Simulation summary

carbon at the coincidence-lattice interface between the (111) face of Cu and the (0001) face of Ti, one solute atom per 0.66 nm², matched at 4:3 surface cells, rotated by 30°, Ti strained by -0.6% and -0.6% by DFT (r2SCAN) (remark: not checked against measurements; an idealized interface, with no sites tried inside the Ti; a lower, rearranged form isn't counted; the conductor would break within itself first) -> free-surface segregation energy from an interstitial site in bulk Cu (negative if bound) (solute on the Ti fracture surface) -3.03 eV
gas-phase electron-impact dissociative ionization TeH(NCO) + e⁻ → NCO⁺ + TeH + 2e⁻ by r2SCAN-D4//ωB97X-D3(BJ) (remark: not checked against measurements) -> thermodynamic threshold (T = 0 K) 14.05 eV
bare Cu(111), reaction HfCp(NMe2)3 → Hf(C5H5)(NMe2)2* + NMe2* (HfCp(NMe2)3 = (cyclopentadienyl)tris(dimethylamido)hafnium) at a full inhibitor layer of HCOOH (bound by HCOOH → CHO2* + ½ H2; 6.7 per nm²), less one molecule per cell,, 1.48 nm² cell, gas at 10 Pa by transition-state theory on rev-vdW-DF2//r2SCAN+rVV10 (remark: not checked against measurements; the inhibitors move aside, over an unknown barrier; with estimated vibrations) -> log10 k_fwd (k_fwd in s⁻¹, adsorbed reactant) at 250 °C 5.2
neutral Ga atom interacting with a neutral Hg atom in vacuum, lowest electronic state found, relative to the separate atoms by scalar-relativistic MP2 (remark: not checked against measurements) -> energy relative to the separated atoms at R = 1.4 Å 34.15 eV, energy relative to the separated atoms at R = 1.5 Å 21.91 eV, energy relative to the separated atoms at R = 1.6 Å 14.03 eV, energy relative to the separated atoms at R = 1.8 Å 5.647 eV, energy relative to the separated atoms at R = 2 Å 2.108 eV, energy relative to the separated atoms at R = 2.2 Å 0.573 eV
clean TiN(100), reacted H2O2 (split into 2 × OH (on Ti)), coverage 0.86 per nm² by r2SCAN on r2SCAN+rVV10 geometries (remark: other products may be lower) -> WF after adsorption 3.29 eV
a-Al2O3 (7.2 OH/nm²), MoO2Cl2 adsorbed on a full inhibitor layer of hexanethiol (bound by HexSH + OH* → C6H13S* + H2O; 4.5 per nm²), less one molecule per cell,, 1.11 nm² cell, gas at 10 Pa by transition-state theory on r2SCAN+rVV10 (remark: not checked against measurements; one patch of a glass that a learned potential made; the slab has a lower form; with estimated vibrations) -> log10 θ_eq of the intact molecule at 400 °C, neglecting reactions -9.2
non-crystalline In–Ga–Zn oxide with [In]:[Ga]:[Zn] = 5:1:3, Zn atom (bonded to 4 O at 1.93 to 2.03 Å), defect-free, quenched sample 4 by HSE06 on r2SCAN geometries (remark: such values missed their lab check; a learned potential made the glass) -> ⁶⁷Zn quadrupolar coupling constant C_Q 22.3 MHz
gaseous ZnCl2, name: zinc dichloride by r2SCAN-D4//ωB97X-D3(BJ) (remark: this method's mean absolute error is over its lab check's limit) -> vertical ionization energy 11.08 eV
otherwise H-passivated 4H-SiC(0001), reaction C2H4(g) → C2H4* (addition to dangling bonds; one C atom bonds to the bare site) at a bare Si atom, a neighbouring Si bears H, 0.98 nm² cell by HSE06-D3(BJ)//r2SCAN+rVV10 (remark: not checked against measurements) -> adsorption energy before reaction, E(adsorbed) − E(separated) -0.26 eV, reaction energy relative to the separated reactants -1.17 eV
amorphous Ga-Zn oxide (Ga:Zn = 2:1), Zn atom (neighbours O at 1.94, 1.99, 2.02 and 2.02 Å; nearest metal Zn at 2.89 Å; 4.64 Å from the defect) at an O vacancy (charge +1; the missing O was bonded to 2 Ga and 1 Zn; nearest metals Ga at 1.5 Å, Zn at 2.3 Å, Ga at 2.4 Å, Ga at 3.0 Å and Ga at 3.1 Å) by HSE06 on r2SCAN geometries (remark: not checked against measurements; a learned potential made the glass; the isotropic part lacks core polarization; this form is never the stable one in HSE06) -> zinc-67 isotropic hyperfine constant 11.3 MHz, smallest-magnitude principal value of the ⁶⁷Zn hyperfine tensor 10.6 MHz, ⁶⁷Zn hyperfine tensor eigenvalue of second-largest magnitude 11.1 MHz, ⁶⁷Zn hyperfine coupling A_zz (largest-magnitude principal value) 12.2 MHz
Ge–O bond breaking by HCl(aq) in the oxide of SiGe modeled as a GeF3-OSiH3 cluster, 3 further explicit waters, etchant at 1 mol/L, its parts already together, associative path by LC-ωPBE-D3(BJ)/SMD//B3LYP-D4 (remark: this method missed its lab check; in ωB97M-V/SMD it lies below a neighboring minimum, so is no barrier from that side) -> free energy of the H-transfer transition state TS3 relative to the isolated reactants at 25 °C -37.7 kJ mol⁻¹, Gibbs free energy of the fourth transition state (H transfer) relative to the separated reactants at 25 °C -22.1 kJ mol⁻¹
hydroxylated (001) surface of monoclinic HfO2 with 7.6 bridging OH groups per nm², surface Hf atom (bonded to 6 O, and to N of the adsorbate; 0.9 Å below the adsorbate-free surface's top heavy atom) beside the adsorbed product of the step O-H* + O-Hf(NEtMe)3* → (O)2Hf(NEtMe)2* + HNEtMe (earlier: Hf(NEtMe)4 binds at O-H and loses NEtMe as HNEtMe), coverage 0.95 per nm² by r2SCAN+rVV10 (remark: the product may have lower forms) -> d_min(Hf–O) 2.00 angstrom, Hf-O bond length (max) 2.38 angstrom, Hf–N bond length to the adsorbate 2.35 angstrom
a-SiO2 (4.1 OH/nm²), reaction MoF6 → MoF5* + F* at a full inhibitor layer of trimethoxy(propyl)silane (bound by Si(nPr)(OMe)3 + H* → SiC5H13O2* + CH4O; 2.8 per nm²), less one molecule per cell,, 1.45 nm² cell by r2SCAN+rVV10 (remark: an unconfirmed saddle; one patch of a glass that a learned potential made; the slab has a lower form) -> interatomic distance between the reacting molybdenum and oxygen atoms at the transition state 2.06 angstrom, interatomic distance between the reacting fluorine and silicon atoms at the transition state 1.94 angstrom, interatomic distance between the reacting molybdenum and fluorine atoms at the transition state 2.07 angstrom, interatomic distance between the reacting oxygen and silicon atoms at the transition state 1.77 angstrom
HfSiO4 in non-crystalline form, one He atom, at one cell's bottleneck, in a ring of 2 Hf, 4 Si and 6 O atoms, centred 1.93 Å from the nearest atom of the undisturbed glass, closest contact He to O 2.18 Å by r2SCAN on r2SCAN+rVV10 geometries (remark: not checked against measurements; a learned potential made the glass) -> permeation barrier (highest point on the lowest-barrier path through the glass, relative to the free gas) 0.55 eV, overall diffusion barrier along the optimal minimum-energy path (MEP) through the glass, referenced to the lowest-energy site 0.53 eV
pristine ruthenium (0001) substrate, O atom (in OH; bonded to H, and to 3 Ru of the surface) of the adsorbed product of the step H2O → OH* + H* (H2O dissociates at a bond to H), coverage 0.99 per nm² by r2SCAN+rVV10 (remark: the product may have lower forms) -> bond length d(O-H) 0.96 angstrom, shortest adsorbate–surface O–Ru distance 2.17 angstrom, longest adsorbate–surface O–Ru bond 2.18 angstrom, z − z(top heavy atom of the adsorbate-free surface) 1.5 angstrom
a shorted capacitor of polar (Pca21) Hf0.5Zr0.5O2 (111) between Ru(0001) electrodes, 6 cation planes thick, ordered alloy, hcp Ru strained to fit the film, abrupt single-domain model, polarization counted from cubic fluorite, with 1 O added for each outermost cation at its top interface, at the bottom electrode by TASK on r2SCAN+rVV10 geometries (remark: the same calculation in r2SCAN+rVV10 missed its lab check; includes any change in the interface's bonding) -> ferroelectric modulation of the electron barrier height (polarisation away from minus towards the electrode) -0.18 eV